Calculations on α-In₂Se₃-prototype monolayer GaInS₂Se (top to bottom S-In-Se-Ga-S) (the polar form is the one with its fourfold metal below, uniform polarization reversal at fixed lattice, starting with the fourfold metal below and sixfold above, s is the path length over all atoms) with r²SCAN+rVV10 (remark: not checked against measurements) yield a z_X,mid − (z_M1 + z_M2)/2 at s = 0.34 Å of 0.27 angstrom, a z_X,mid − (z_M1 + z_M2)/2 at s = 0.68 Å of 0.24 angstrom, a z_X,mid − (z_M1 + z_M2)/2 at s = 1.02 Å of 0.19 angstrom, a z_X,mid − (z_M1 + z_M2)/2 at s = 1.36 Å of 0.13 angstrom, a z_X,mid − (z_M1 + z_M2)/2 at s = 1.71 Å of 0.06 angstrom and a z_X,mid − (z_M1 + z_M2)/2 at s = 2.04 Å of -0.01 angstrom.